With DFT (r2SCAN), we obtain for La3 N3 Pt2 Si2 (#139) a mean imaginary part of the interband dielectric function from 800 to 2500 nm of 8.9.

With r²SCAN+rVV10, we obtain for Ge2 Hg1 S2 (#166) a magnitude of e²qQ/h at the S site of 8.32 MHz and a highest nuclear quadrupole resonance frequency of sulfur of 4.16 MHz.

Calculations on EuFe2P2 (I4/mmm) with DFT (r2SCAN) yield an optical dielectric constant (real part, 633 nm) of 3.4 and an imaginary part of the dielectric constant at a wavelength of 633 nm of 20.

With DFT (r2SCAN), we obtain for the niobium gallium arsenide Nb$_{5}$GaAs$_{2}$ (#140) an interband contribution to ε$_{2}$ at 0.5 eV of 66, an interband contribution to ε$_{2}$ at 0.75 eV of 49, an interband contribution to ε$_{2}$ at 1 eV of 44, an interband contribution to ε$_{2}$ at 1.25 eV of 34, an interband contribution to ε$_{2}$ at 1.5 eV of 32 and an interband contribution to ε$_{2}$ at 2 eV of 26.

With r²SCAN+rVV10, we obtain for potassium tetrabromomercurate(II) (#55) an atomic volume of 32.7 Å³ per atom.

With DFT (r2SCAN), we obtain for Ta8Nb2Au (C2/m) a B$_{0}$ of 199 GPa.

Calculations on C$_{4}$H$_{6}$CuN$_{6}$Na$_{2}$O$_{4}$ (#13) with r²SCAN+rVV10 yield a N 2p orbital occupancy per atom of 3.2, an occupied N 2p band center relative to the valence band maximum of -4.78 eV, a H 1s orbital occupancy per atom of 0.6 and an occupied H 1s band center relative to the valence band maximum of -5.15 eV.

Calculations on the strontium zinc cobalt fluoride SrZnCo$_{2}$F$_{8}$ (#10) with hybrid DFT (HSE06) yield a largest magnitude of the magnetisation integrated over one Co-centred atomic sphere of 2.65 μB.

Calculations on C14H7N4O12Rb (P-1) with r²SCAN+rVV10 yield a B$_{0}$ of 14 GPa.

Calculations on NbNi2Pt6 (C2/m) with DFT (r2SCAN) yield a Nb 4d orbital occupancy per atom of 4.1, an occupied Nb 4d band center relative to the Fermi level of -3.92 eV, a Ni 3d orbital occupancy per atom of 8.8, an occupied Ni 3d band center relative to the Fermi level of -1.87 eV, a Pt 5d orbital occupancy per atom of 8.9 and an occupied Pt 5d band center relative to the Fermi level of -3.72 eV.

Calculations on the Y-Pd-Au compound YPd$_{8}$Au$_{2}$ (#12) with DFT (r2SCAN) yield a B$_{0}$ of 158 GPa.

With r²SCAN+U shifted to the HSE06 gap, we obtain for SrCrF5 (C2/c) a static refractive index n(0) of 1.46, an electronic dielectric constant of 2.12, an index of refraction n for 589 nm light of 1.46, a long-wavelength refractive-index anisotropy of 0.034, a birefringence Δn at 589 nm of 0.036 and an Abbe coefficient of 74.

Calculations on the zirconium iron phosphide Zr$_{6}$FeP$_{2}$ (#189) with DFT (r2SCAN) yield an avg. spin mag. moment per Fe (own + induced) of 1.73 μB.

With r²SCAN+U, we obtain for the cesium cerium tantalum oxide CsCeTa$_{2}$O$_{7}$ (#123) an atomic volume of 15.7 Å³ per atom.

With DFT (r2SCAN), we obtain for SrAg12 (I4/mmm) a reflectivity at 450 nm of 80 %, a reflectivity at 550 nm of 86 %, a reflectivity at 633 nm of 88 % and a reflectivity at 650 nm of 89 %.

Calculations on lithium lanthanum polyphosphate (#15) with DFT (r2SCAN) yield a Pugh's ratio B/G of 1.72, a longitudinal sound velocity of 5.50 km/s, a transverse speed of sound of 3.15 km/s, a mean acoustic wave velocity of 3.50 km/s, a Θ$_{D}$ of 442 K and a minimum lattice thermal conductivity κ$_{min}$ of 1.2 W m-1 K-1.

With DFT (r2SCAN), we obtain for the Ca-Rh-Zn compound Ca$_{3}$RhZn$_{3}$ (#12) a Ca 3d PDOS at E$_{F}$ (states/eV/Ca atom) of 0.59, a Rh 4d PDOS at E$_{F}$ (states/eV/Rh atom) of 0.43 and a Zn 3d PDOS at E$_{F}$ (states/eV/Zn atom) of 0.008.

With DFT (r2SCAN), we obtain for the cesium cadmium protactinium oxide Cs$_{3}$Cd$_{2}$PaO$_{6}$ (#164) a ΔE$_{f}$ of -2.04 eV/atom.

Calculations on the Zn-Al compound Zn$_{3}$Al$_{13}$ (#38) with DFT (r2SCAN) yield an optical dielectric constant (real part, 633 nm) of -47 and an imaginary part of the dielectric constant at a wavelength of 633 nm of 37.

Calculations on the thallium indium aluminum bromide TlInAl$_{2}$Br$_{8}$ (#148) with r²SCAN+rVV10 yield an atomic volume of 33.0 Å³ per atom.

With r²SCAN+U, we obtain for the lithium calcium molybdenum oxide Li$_{3}$Ca$_{2}$MoO$_{6}$ (#12) an atomic volume of 11.3 Å³ per atom.

With DFT (r2SCAN), we obtain for MgMn6As4 (P-6m2) a main component V$_{zz}$ of the EFG tensor at Mg of -0.09 ×10²¹ V/m², a η$_{Q}$(Mg) of 0.84, a magnitude of e²qQ/h at the Mg site of 0.443 MHz and a highest nuclear quadrupole resonance frequency of magnesium of 0.120 MHz.

With DFT (r2SCAN), we obtain for the rhodium indium antimonide Rh$_{3}$In$_{2}$Sb (#63) a ΔE$_{f}$ of -0.41 eV/atom.

With DFT (r2SCAN), we obtain for the Sc-Ru-Pt compound Sc$_{4}$Ru$_{3}$Pt (#166) a Sc 3d PDOS at E$_{F}$ (states/eV/Sc atom) of 0.40, a Ru 4d PDOS at E$_{F}$ (states/eV/Ru atom) of 0.32 and a Pt 5d PDOS at E$_{F}$ (states/eV/Pt atom) of 0.10.